First-principles data

[RPBE//r²SCAN+rVV10] α-cristobalite SiO₂(101) with a single-silanol surface concentration of 4.9 × 10¹⁴ cm⁻², reaction Si-O-H* + SiH3(NiPr2) → Si-O-SiH3* + HNiPr2 (next cycle's ligand exchange; following O-H* + SiCl4 → O-SiCl3* + HCl and then O-SiCl3* + H2O → O-SiCl2(OH)* + HCl and then O-SiCl2(OH)* + H2O → O-SiCl(OH)2* + HCl and then O-SiCl(OH)2* + H2O → O-Si(OH)3* + HCl; the grafted Si is bonded to one O of the surface), simulation box cross-sectional area: 1.63 nm2 (remark: not checked against measurements): binding energy of the reactant to the surface (negative if bound) = 0.32 eV, reaction energy with reactants and products at infinite separation = -0.67 eV, energy of the separated products relative to the separated reactants for the best site identified = -0.71 eV
[rev-vdW-DF2//r²SCAN+rVV10] β-Si₃N₄(0001) with mixed NH₂ (6.0 per nm²) and NH (6.0 per nm²) termination, reaction N-H* + VCl4 → N-VCl3* + HCl (first ligand exchange), slab model with a 1.50 nm² lateral cell (remark: not checked against measurements): E_ads of the unreacted molecule (negative = bound) = -0.81 eV